Calculated properties

Within r²SCAN+rVV10, Cs2TiS3 in Cmcm (species: HgS ZnS, start: crystal) is found to have an energy given off on taking up solid HgS of 0 eV per formula unit of HgS, a first-step HgS uptake by mass of 0.0 %, an energy given off on taking up solid ZnS of 0.03 eV per formula unit of ZnS and a first-step ZnS uptake by mass of 23.8 %.